DFT results

- tetragonal Li₂InGaS₄ (space group #121): LMBJ (remark: doubtful) hole mass (harmonic mean over directions) 0.910 m_e
- CTe2 (space group Pbcn): MGGAC (remark: doubtful) hole mass (harmonic mean over directions) 0.526 m_e
- monoclinic Mg₂Si₂SbPAs₂ (space group #5): GGA-PBEsol hole mass (harmonic mean over directions) 0.231 m_e
- orthorhombic InO (space group #71): GGA-PBEsol hole mass (harmonic mean over directions) 0.133 m_e, shear modulus (Hill average) 24.47 GPa, Young's modulus (Hill average) 67.42 GPa, Poisson's ratio (Hill average) 0.378, longitudinal speed of sound in a polycrystal 4.564 km/s
- tetragonal Cd₄SSe₂Te (space group #115), -1% [001] uniaxial strain: r²SCAN hole mass (harmonic mean over directions) 0.257 m_e, energy relative to the unstrained cell 0.232 meV/atom, uniaxial stress, positive in tension -0.219 GPa
- triclinic C₂₆H₈Br₂F₁₄N₂O₄ (space group #2): r²SCAN+D4 (remark: doubtful) hole mass (harmonic mean over directions) 4.449 m_e
- orthorhombic Ba₂Bi₂O₅ (space group #46): GGA-PBEsol hole mass (harmonic mean over directions) 0.212 m_e, median energy of the optical transitions 5.053 eV
- hexagonal SnZnSeTe (space group #186): r²SCAN+rVV10 hole mass (harmonic mean over directions) 0.250 m_e
- chalcopyrite CuAlSe₂, -1.5% biaxial strain parallel to (100): GGA-PBEsol hole mass (harmonic mean over directions) 0.321 m_e, energy relative to the unstrained cell 2.649 meV/atom, mean in-plane stress, positive in tension -1.304 GPa
- InGaPAs (space group Pmm2), -0.8% biaxial strain in the (001) plane: r²SCAN hole mass (harmonic mean over directions) 0.139 m_e, energy relative to the unstrained cell 1.081 meV/atom, mean in-plane stress, positive in tension -0.872 GPa
- delafossite AgAlO₂ (space group #166), +1.5% [112̄0] uniaxial strain: WC (remark: doubtful) hole mass (harmonic mean over directions) 1.208 m_e
- orthorhombic CAuClSe (space group #63), -1.5% biaxial strain parallel to (010): r²SCAN+D3(BJ) hole mass (harmonic mean over directions) 1.126 m_e